First-principles data

InZnAsTe (space group I212121, No. 24), (102) surface plane; r2SCAN+rVV10; surface energy 0.6 J/m²
zinc vanadium oxide (Zn2V4O9) (space group P-1, No. 2); Meep, on r2SCAN+U with the gap of HSE06; wire-grid extinction ratio at 193 nm 36.8 dB; wire-grid transmittance at 193 nm 24 %
InTe (space group P63/mmc); AMSET without the carriers' screening of phonons (r2SCAN's bands fitted to HSE06's, with spin-orbit coupling); mobility of electrons at 600 K by AMSET 100 cm²/(V s); peak power factor with electrons at 600 K by AMSET 24.1 μW/(cm K²); Seebeck coefficient with 10¹⁹ electrons per cm³ at 600 K by AMSET -331 μV/K; peak figure of merit with electrons at 600 K for an assumed lattice 0.88; mobility of electrons at 600 K by AMSET along the second-best axis 92 cm²/(V s); rate at which polar phonons scatter electrons in the pure crystal at 600 K 56.9 per ps
NiSeO4 (space group Cmcm, No. 63); r2SCAN, with a whole hole; cross-section at the first peak of the O K edge with a whole hole 1.554 Mb; first peak of the O K edge with a whole hole 531.81 eV; first inflection of the O K edge with a whole hole 531.3 eV; tallest peak of the O K edge with a whole hole 531.8 eV
Ca3Si2O7 (space group P21/c), (010) surface; r2SCAN; ionization energy 5.1 eV
strontium niobium oxide (Sr6Nb2O11) (space group P1, No. 1), (1-21) surface plane; r2SCAN+rVV10; surface energy 1.2 J/m²
LaCO3F (space group P-62m, No. 189); r2SCAN+rVV10; magnetic moment 0.0 μB per atom
bismuth arsenide (BiAs) (space group R3m, No. 160); r2SCAN+rVV10; magnetic moment 0.0 μB per atom
HgIn4Te3 (space group C2/m); r2SCAN; volume 36 Å³ per atom
Y3ZnN (space group Pm-3m), (210) surface; r2SCAN; surface energy 1.4 J/m²
SmAgO2 (space group R-3m); HSE06 (remark: without spin-orbit coupling); assured density-of-states mass of the electrons in HSE06 0.63 mₑ; least vertical distance from the electrons' band to the next, near its edge, in HSE06, up to 5 eV 2.94 eV
Co2GeAs (space group P21/c), gap: HSE06, wavelength: 365, period: 100, width: 30, height: 150; PBEsol, with independent particles; film's refractive index n at 365 nm 3.46; film's extinction coefficient k at 365 nm 2.18
CdBeGe2P4 (space group I-4, No. 82), (103) surface plane; r2SCAN+rVV10 (remark: may be polar); surface energy 1.0 J/m²
GdGaO3 (space group Pnma); HSE06, on the structure from r2SCAN; electronic permittivity in HSE06 4.17
cesium sodium iron fluoride (Cs2NaFeF6) (space group Fm-3m, No. 225); r2SCAN+U; magnetic moment 0.0 μB per atom
Ga2LiAsSe2 (space group I-4m2, No. 119); r2SCAN; density 4.55 g/cm³; energy above competing phases 18 meV/atom; cohesive energy 3.37 eV/atom
Ni3ZnSi2 (space group P1); r2SCAN; formation energy -0.4 eV per atom
niobium ruthenium boride (Nb2Ru6B) (space group Fm-3m, No. 225); r2SCAN+rVV10; bulk modulus 297 GPa
magnesium cadmium oxide (MgCd2O3) (space group Cmc21, No. 36); r2SCAN; magnetic moment 0.0 μB per atom
ZrNF (space group P21/c, No. 14); an optimally tuned hybrid (PBE-based, with a spin-orbit correction); calculated excess of the least direct gap over the band gap, by the optimally tuned hybrid 0.45 eV
Zr-Au-Ga compound ZrAuGa (space group P-6m2, No. 187); r2SCAN; bulk modulus 138 GPa
tin vanadium oxide (SnV6O12) (space group P-1, No. 2); r2SCAN+U; shear modulus 87 GPa; Young's modulus 229 GPa
CrSI (space group Pmmn, No. 59), temperature: 300, mass of: I, mass: 35.5; Boltzmann equation in r2SCAN+rVV10, with I's mass set to 35.5 (remark: without scattering by spins); lattice thermal conductivity along b at 300 K by the Boltzmann equation in r2SCAN, with one element's mass changed 14.44 W/(m K); lattice thermal conductivity along c at 300 K by the Boltzmann equation in r2SCAN, with one element's mass changed 1.46 W/(m K)
Li2NiTi4O20P4 (space group P-1, No. 2); HSE06; highest vibration at Γ, without the longitudinal shift, in HSE06 1160 cm⁻¹; scattering efficiency of the strongest Raman line above 50 cm⁻¹ in HSE06 601.3 10⁻⁹ per cm and steradian; scattering efficiency of all the Raman lines above 50 cm⁻¹, longitudinal ones aside, in HSE06 1290.8 10⁻⁹ per cm and steradian; share of the strongest Raman line in the spectrum's area, in HSE06 47 %; frequency of the strongest Raman line in HSE06 741 cm⁻¹